Calculated properties

Within rVV10, ordered CdI1.5Br0.5 in Pm (remark: doubtful: it relaxed to a cell whose proportions differ from the given one's by over 8%) is found to have a B0 of 20 GPa. the hafnium zirconium tin germanide HfZr5Sn2Ge in Amm2 was studied in SevenNet-0 (machine-learned potential), where its B0 equals 103 GPa. WRh4Pt4 intermetallic in I4/mmm was studied in DFT (PBEsol), where its B0 equals 303 GPa. ordered Mg0.4Cd0.4Hg0.2Se0.2Te0.8 in Cm was studied in hybrid DFT (HSE06), where its B0 equals 40 GPa. double perovskite MgLa2HfO6 was studied in SevenNet-0 (machine-learned potential), where its B0 equals 138 GPa. Within DFT (PBEsol), Pt8AgAu intermetallic in P2/m is found to have a B0 of 254 GPa. Within DFT (r2SCAN), K3Au3As2 in R-3m is found to have a B0 of 26 GPa. Zr4CO in P2/m was studied in hybrid DFT (HSE06), where its B0 equals 150 GPa. Within SevenNet-l3i5 (machine-learned potential), CaAg2In intermetallic in P6_3/mmc is found to have a B0 of 51 GPa. Within DFT (PBEsol), ordered AgIn0.5Ga0.5Se0.5Te1.5 in P1 is found to have a B0 of 49 GPa. ordered AlSb0.75P0.25 in P-43m was studied in DFT (PBEsol), where its B0 equals 60 GPa. ScNi2Cu4 intermetallic in I4/mmm was studied in DFT (PBEsol), where its B0 equals 159 GPa.